Simulation summary

Ge2 Ru1 Ti2 in P4/mbm | HSE12 | calculated bandgap energy 0.00 eV
C38H22 in P21/c | DD-RSH-CAM | calculated bandgap energy 2.70 eV
Pd7PbAs2 in I4/mmm | r2SCAN-L | calculated bandgap energy 0.00 eV
chalcopyrite magnesium germanium diarsenide, biaxially strained by +2.4% in the (100) plane | hybrid DFT (HSE06) | calculated bandgap energy 1.39 eV